Q: What does PBEsol ΔSCF on r²SCAN+rVV10 geometries give for a surface O atom (bonded to H and Si, and to Si of the adsorbate; 0.5 Å below the adsorbate-free surface's top heavy atom) beside intact adsorbed SiH2 on a-SiO<sub>2</sub> with OH coverage of 4.1 nm⁻² (adsorption density 0.69 nm⁻²) (remark: its lab check passed, but had no case like this; one small patch, and a learned potential made the glass; the surface is metastable, as it has a lower form; at best metastable, as a reacted form is lower)?
A: The O 1s core ionization energy (relative to the vacuum level of the surface with no adsorbate, calibrated using one experimental peak) is 540.21 eV and the XPS chemical shift of O 1s from the substrate component is 2.05 eV.

Q: What does HSE06 ΔSCF on r²SCAN+rVV10 geometries give for a surface O atom (bonded to Al, and to Mo of the adsorbate; 0.9 Å above the adsorbate-free surface's top heavy atom) beside intact adsorbed MoOCl4 on clean α-Al<sub>2</sub>O<sub>3</sub>(0001) (adsorption density 0.73 nm⁻²) (remark: its lab check passed, but had no case like this; partly dissociated, with a bond stretched by over 18%; a bond of the surface opens; less sure, as electrons probably drifted into a level that the hole pulls down)?
A: The O 1s core ionization energy (relative to the vacuum level of the surface with no adsorbate, calibrated using one experimental peak) is 536.99 eV and the XPS chemical shift of O 1s from the substrate component is 1.75 eV.

Q: What does HSE06 ΔSCF on r²SCAN+rVV10 geometries give for a surface O atom (bonded to 2 Hf, and to Hf of the adsorbate; 0.7 Å below the adsorbate-free surface's top heavy atom) beside the adsorbed product of the step O-H* + O-Hf(C5H5)(NMe2)2* → (O)2Hf(C5H5)(NMe2)* + HNMe2 (earlier: HfCp(NMe2)3 binds at O-H and loses NMe2 as HNMe2) on hydroxylated (-111) surface of monoclinic HfO<sub>2</sub> with 2.3 terminal and 2.3 bridging OH groups per nm² (adsorption density 0.76 nm⁻²) (remark: its lab check passed, but had no case like this; the product may have lower forms)?
A: The O 1s core ionization energy (relative to the vacuum level of the surface with no adsorbate, calibrated using one experimental peak) is 534.79 eV and the XPS chemical shift of O 1s from the substrate component is -0.41 eV.

Task: estimate the HSE06 ΔSCF on r²SCAN+rVV10 geometries result for a surface O atom (bonded to 2 H and In; donating an H bond to O; 0.2 Å above the adsorbate-free surface's top heavy atom) beside intact adsorbed SiHCl3 on a-InGaZnO<sub>4</sub> with OH coverage of 6.9 nm⁻² (adsorption density 0.86 nm⁻²) (remark: its lab check passed, but had no case like this; one small patch, and a learned potential made the glass; the surface is metastable, as it has a lower form; at best metastable, as a reacted form is lower; a bond of the surface opens).
Answer: O 1s core ionization energy (relative to the vacuum level of the surface with no adsorbate, calibrated using one experimental peak) 538.66 eV and XPS chemical shift of O 1s from the substrate component 4.12 eV